Simulation summary

Sc2CoGa [P4/mmm], Al substituting for Co, 1 in 8 | r²SCAN | D(E) averaged from about 0.4 eV below to about 0.4 eV above E_F: 0.419 states/eV per atom | spin polarization ratio near the Fermi energy: 20.29 % | net μ_spin per cell: 5.95 Bohr magnetons | maximum site-projected spin moment: 1.560 Bohr magnetons
FePtPdNi [Amm2], neutral Pt_{Ni} (site 1 of 2), 32-atom cell, from the pure elements | r²SCAN | energy of formation: -0.15 eV
PtAg5 [P4/mmm] | r²SCAN | D(E) averaged from about 0.4 eV below to about 0.4 eV above E_F: 0.347 states/eV per atom
VH4O2I2 [C2/m] | MS-B86bl | maximum site-projected spin moment: 2.684 Bohr magnetons
ScNi2Ga [Fm-3m], neutral Sc vacancy, 32-atom cell, from the pure elements | LDA (remark: doubtful: it includes the strain energy of another functional's geometry) | energy of formation: 3.64 eV
TaCo2NiSi5, (11-20) slab, about 8 Å thick (on the ordered crystal's own axes) | r²SCAN | D(E) averaged from about 0.2 eV below to about 0.2 eV above E_F: 0.444 states/eV per atom
UPtGa5 [P4/mmm], Al substituting for Ga (12-fold site), 20% Al | MS-B86bl (remark: not the ground state) | D(E) averaged from about 0.4 eV below to about 0.4 eV above E_F: 0.934 states/eV per atom | spin polarization ratio near the Fermi energy: 36.02 % | net μ_spin per cell: 0.724 Bohr magnetons | maximum site-projected spin moment: 0.738 Bohr magnetons
Hf2Zr3MoN6 [P31m], neutral Mo_{Hf}, 36-atom cell | r²SCAN | D(E) averaged from about 0.4 eV below to about 0.4 eV above E_F: 0.366 states/eV per atom